a η′-Cu6Sn5(001)/cubic InAs(110) junction was studied in r2SCAN+rVV10, where its closest atomic contact across the interface equals 2.31 Å and its interface dipole Δ equals -0.17 eV. Within r2SCAN+rVV10, a tetragonal CuAl2(110)/pyrite-type RuSe2(100) junction (remark: this method failed a lab check: work of separation) is found to have a work of interfacial separation of 2.01 J m-2. Within r2SCAN meta-GGA, YSi deposited on Si(111), with interfacial Er is found to have an interfacial energy γ of 0.24 J m-2. P-4m2 AlInP2(100) [zincblende (110)] on F-43m BeSe(100) was studied in r2SCAN+rVV10, where its work of interfacial separation equals 0.70 J m-2, its closest atomic contact across the interface equals 2.07 Å and its interface dipole Δ equals -0.80 eV. Within r2SCAN+rVV10 with HSE06 band edges, the tetragonal ZnGeAs2(110)/tetragonal Ga2AsP(112) [zincblende (110)] interface, coincidence cell 2 (remark: not checked against measurements) is found to have a valence-band edge of ZnGeAs2 above that of Ga2AsP of 0.28 eV and a conduction-band edge of ZnGeAs2 above that of Ga2AsP of -0.45 eV. Within r2SCAN+rVV10, an orthorhombic GeS(001)/tetragonal CuBSe2(101) junction is found to have a work of interfacial separation of 0.51 J m-2, a closest atomic contact across the interface of 2.23 Å and an interface dipole Δ of -0.01 eV. Within r2SCAN meta-GGA, AuIn2 on GaAs(001) is found to have an interfacial energy γ of 0.71 J m-2. Within r2SCAN meta-GGA, Ta3Sb on 6H-SiC(000-1) is found to have an interfacial energy γ of 1.98 J m-2. the tetragonal SnO2(100)/cubic ZnS(110) interface was studied in r2SCAN+rVV10 with HSE06 band edges, where its valence-band edge of SnO2 above that of ZnS equals -1.80 eV and its conduction-band edge of SnO2 above that of ZnS equals -2.35 eV. InAs/Al0.625Ga0.375Sb on In0.9375Ga0.0625As(110) was studied in HSE06 with spin–orbit coupling, where its conduction-band edge of Al0.625Ga0.375Sb above that of InAs equals 1.284 eV, its valence-band edge of InAs above that of Al0.625Ga0.375Sb equals -0.420 eV, its theoretical band gap Eg of InAs equals 0.318 eV and its theoretical band gap Eg of Al0.625Ga0.375Sb equals 1.183 eV. an orthorhombic CrB(010)/bcc Mo(100) junction was studied in r2SCAN+rVV10, where its work of interfacial separation equals 5.20 J m-2, its closest atomic contact across the interface equals 2.14 Å and its work function difference (CrB minus Mo) equals 0.96 eV. Within r2SCAN+rVV10, a cubic HfO2(111)/rhombohedral InSe(0001) junction is found to have a work of interfacial separation of 0.27 J m-2, a closest atomic contact across the interface of 3.23 Å and an interface dipole Δ of 0.07 eV. the orthorhombic BaGeO3(001)/cubic SrO(100) interface was studied in r2SCAN+rVV10 with HSE06 band edges, where its valence-band edge of BaGeO3 above that of SrO equals -1.91 eV and its conduction-band edge of BaGeO3 above that of SrO equals -1.18 eV. In in place of Si at the interface of NiSi(001) on Si(001) (1.12×10¹⁴ per cm²) was studied in HSE06 hybrid DFT (remark: an idealized interface; the same calculation in r2SCAN failed its lab check), where its Schottky barrier height for electrons equals 0.86 eV and its p-type SBH equals 0.29 eV. Within r2SCAN+rVV10 with HSE06 band edges, the chalcopyrite ZnSnSb2(100)/chalcopyrite CuAlTe2(110) interface is found to have a valence-band edge of ZnSnSb2 above that of CuAlTe2 of 0.53 eV and a conduction-band edge of ZnSnSb2 above that of CuAlTe2 of -1.22 eV. Within HSE06 hybrid DFT, Fd-3m Ge(110) on P-4m2 InGaAs2(112) [zincblende (110)], fit 3 (remark: not checked against measurements) is found to have a valence-band edge of Ge above that of InGaAs2 of 0.38 eV and a conduction-band edge of Ge above that of InGaAs2 of 0.51 eV. the largely disordered Hf3Be/amorphous HfO2 interface, with 7 interfacial O atoms per nm² was studied in r2SCAN meta-GGA (remark: a learned potential made the glass), where its separated-electrode WF equals 3.797 eV. ML WSSe (S side down)/Sb(0001) was studied in r2SCAN+rVV10, where its unrelaxed work of separation W_sep equals 0.253 J m-2, its monolayer–substrate separation equals 3.448 Å, its work function Φ of the contact equals 4.183 eV and its change in E_vac after adding the 2D layer equals -0.626 eV. Within r2SCAN+rVV10 with HSE06 band edges, the Pt3Sn(111)/Ta3N5(110) interface is found to have an electron barrier height of 0.85 eV. a trigonal Ti2O(10-10)/tetragonal TiAl3(101) junction was studied in r2SCAN+rVV10, where its work of interfacial separation equals 3.88 J m-2, its closest atomic contact across the interface equals 2.50 Å and its work function difference (Ti2O minus TiAl3) equals -0.68 eV. Within r2SCAN+rVV10 with HSE06 band edges, the rhombohedral ScBO3(10-14)/trigonal Li2ZrF6(10-10) interface is found to have a valence-band edge of ScBO3 above that of Li2ZrF6 of 3.22 eV and a conduction-band edge of ScBO3 above that of Li2ZrF6 of 0.55 eV. Within r2SCAN with HSE06 band edges, the W3N/amorphous HfO2 interface (remark: a learned potential made the glass; doubtful) is found to have a hole barrier height of 3.953 eV. F-43m CuBr(110) on I-42d AgInS2(110) was studied in r2SCAN+rVV10, where its work of separation (WoS) equals 0.75 J m-2, its minimum atom–atom separation across the interface equals 2.18 Å and its interface dipole Δ equals -0.08 eV. Within r2SCAN+rVV10 with HSE06 band edges, the hexagonal MoSe2(0001)/cubic C(111) interface is found to have a valence-band edge of MoSe2 above that of C of 1.07 eV and a conduction-band edge of MoSe2 above that of C of -2.83 eV. the Cr(110)/ε-TaN-structured TaN(10−11) interface was studied in r2SCAN+rVV10, where its work of separation (WoS) equals 3.77 J m-2, its work of adhesion (capped at twice the metal surface energy) equals 3.77 J m-2, its Young contact angle θY equals 78 degrees and its equilibrium interfacial distance d0 equals 1.53 Å. Within r2SCAN+rVV10 with HSE06 band edges, a tetragonal TaO2(100) contact on hexagonal GaN(11-20) (remark: this method failed a lab check: a barrier's change between two metals on one substrate) is found to have an electron barrier height of 0.32 eV and a hole barrier height of 2.88 eV. an orthorhombic TiGe2(111)/cubic HfO2(110) junction was studied in r2SCAN+rVV10 (remark: this method failed a lab check: work of separation), where its work of interfacial separation equals 0.78 J m-2. the Pb(111)/Ti-terminated Ti2SC(0001) interface was studied in r2SCAN+rVV10, where its work of separation (WoS) equals 2.75 J m-2, its work of adhesion (capped at twice the metal surface energy) equals 0.93 J m-2, its Young contact angle θY equals 0 degrees and its equilibrium interfacial distance d0 equals 2.41 Å. the cubic InSb(110)/cubic PbTiO3(110) interface was studied in r2SCAN+rVV10 with HSE06 band edges, where its valence-band edge of InSb above that of PbTiO3 equals 2.29 eV and its conduction-band edge of InSb above that of PbTiO3 equals -0.33 eV. Within r2SCAN+rVV10, the Ti(0001)/KBr(110) interface is found to have an equilibrium interfacial distance d0 of 2.16 Å. a hexagonal WN(10-10)/monoclinic CuNbO3(110) junction was studied in r2SCAN+rVV10, where its closest atomic contact across the interface equals 1.96 Å and its interface dipole Δ equals 0.42 eV. Within r2SCAN meta-GGA, the crystalline VC/amorphous ZrO2 interface (remark: a learned potential made the glass) is found to have a separated-electrode WF of 4.168 eV and an unrelaxed work of separation of 1.373 J m-2.